DFT results

PBEsol on rescaled r2SCAN geometries gives an isolated [111] nanowire with a diameter of 0.96 nm, made of cubic rhodium aluminide (Pm-3m, no. 221) (Al14Rh14 per period, 28 atoms in total) (remark: this method missed its lab check on elements' work functions) a work function of 4.64 eV.